DFT results

We ran r²SCAN on orthorhombic Rh3NiV2 [#65] and found that its unscreened Drude plasma frequency ħω_p is 4.13 eV, its unscreened plasma energy (minimum over polarisation directions) is 3.67 eV, its first (lowest) plasmon energy is 9.86 eV, its plasmonic quality factor −ε1/ε2 at 633 nm is 0.17, its absorptance averaged over the solar spectrum in the opaque limit is 31 % and its daylight transmission at 10 nm thickness is 8 %. We ran r²SCAN on rhombohedral Zr2CSb [#166] and found that its unscreened Drude plasma frequency ħω_p is 4.83 eV, its unscreened plasma energy (minimum over polarisation directions) is 3.14 eV, its first (lowest) plasmon energy is 18.03 eV, its absorptance averaged over the solar spectrum in the opaque limit is 43 %, its daylight transmission at 10 nm thickness is 29 % and its energy width ΔE of the hyperbolic window is 0.00 eV. We ran r²SCAN on tetragonal Pt4CaSi2 [#136] and found that its unscreened Drude plasma frequency ħω_p is 4.07 eV, its unscreened plasma energy (minimum over polarisation directions) is 3.24 eV, its first (lowest) plasmon energy is 15.22 eV, its absorptance averaged over the solar spectrum in the opaque limit is 42 %, its daylight transmission at 10 nm thickness is 22 % and its energy width ΔE of the hyperbolic window is 0.00 eV. When Ba2Pt6SnAs [C2/m] is calculated with r²SCAN, the unscreened Drude plasma frequency ħω_p is 3.29 eV, the unscreened plasma energy (minimum over polarisation directions) is 2.51 eV, the first (lowest) plasmon energy is 11.41 eV, the absorptance averaged over the solar spectrum in the opaque limit is 45 %, the daylight transmission at 10 nm thickness is 24 % and the energy width ΔE of the hyperbolic window is 0.00 eV.